{"formula": "AgGaGeSe4", "sg": "I-4", "case": "-1.2% uniaxial strain along [100]", "xc": "r2SCAN meta-GGA", "energy difference ΔE with respect to the unstrained lattice [meV atom⁻¹]": 0.373, "σ (uniaxial, tension positive) [GPa]": -0.390}
{"formula": "Al₃NPAs", "sg": "P3m1", "case": "-0.5% biaxial strain in the (11-20) plane", "xc": "r2SCAN meta-GGA", "energy difference ΔE with respect to the unstrained lattice [meV atom⁻¹]": 0.495, "average of the two in-plane principal stresses (tension taken as positive) [GPa]": -0.936}
{"formula": "CsCl-type AuMg", "case": "+1.5% biaxial strain in the (001) plane", "xc": "HSE12+SOC", "remark": "doubtful: the k-mesh, or the interpolation on it, may be too coarse", "energy difference ΔE with respect to the unstrained lattice [meV atom⁻¹]": 2.571, "average of the two in-plane principal stresses (tension taken as positive) [GPa]": 1.902}
{"formula": "Nb₃WO₈", "sg": "Pm3̄m", "case": "+1.6% uniaxial strain along [111]", "xc": "SevenNet-l3i5 (machine-learned potential)", "energy difference ΔE with respect to the unstrained lattice [meV atom⁻¹]": 0.740, "σ (uniaxial, tension positive) [GPa]": 1.428}
{"formula": "ordered Mo₀.₂₅W₀.₇₅O₃", "sg": "Pm", "case": "+1.6% biaxial strain in the (001) plane, other dimensions held", "xc": "r2SCAN meta-GGA", "energy difference ΔE with respect to the unstrained lattice [meV atom⁻¹]": 8.196, "average of the two in-plane principal stresses (tension taken as positive) [GPa]": 5.601}
{"formula": "Se₄O₉", "sg": "R3̄", "case": "-3% biaxial strain in the (0001) plane", "xc": "r²SCAN+D3(BJ)", "remark": "doubtful", "energy difference ΔE with respect to the unstrained lattice [meV atom⁻¹]": 8.809}
{"formula": "indium(III) phosphide (InP)", "case": "+2.4% shear strain between [110] and [001]", "xc": "GFN1-xTB (tight binding)", "energy difference ΔE with respect to the unstrained lattice [meV atom⁻¹]": 1.595, "shearing stress [GPa]": 0.807}
{"formula": "CaAu₂AgZn₂", "sg": "P3̄m1", "case": "-1% biaxial strain in the (0001) plane", "xc": "r2SCAN meta-GGA", "remark": "doubtful", "energy difference ΔE with respect to the unstrained lattice [meV atom⁻¹]": 1.979}
{"formula": "hexagonal-diamond germanium", "case": "+3% uniaxial strain along [1-100], other dimensions held", "xc": "r2SCAN meta-GGA", "energy difference ΔE with respect to the unstrained lattice [meV atom⁻¹]": 7.872, "σ (uniaxial, tension positive) [GPa]": 4.064}
{"formula": "TaVMoRu", "sg": "P4mm", "case": "+1.5% biaxial strain in the (100) plane, other dimensions held", "xc": "PET-MAD-S 1.6 (machine-learned potential)", "energy difference ΔE with respect to the unstrained lattice [meV atom⁻¹]": 10.17, "average of the two in-plane principal stresses (tension taken as positive) [GPa]": 6.998}
{"formula": "zinc-blende AlAs", "sg": "F-43m", "case": "+2% biaxial strain in the (111) plane", "xc": "r²SCAN+D4", "energy difference ΔE with respect to the unstrained lattice [meV atom⁻¹]": 9.562, "average of the two in-plane principal stresses (tension taken as positive) [GPa]": 3.281}
{"formula": "calcium difluoride (CaF₂)", "sg": "Fm3̄m", "case": "+1.12% shear strain between [001] and [110]", "xc": "DFT (PBEsol)", "energy difference ΔE with respect to the unstrained lattice [meV atom⁻¹]": 0.171, "shearing stress [GPa]": 0.368}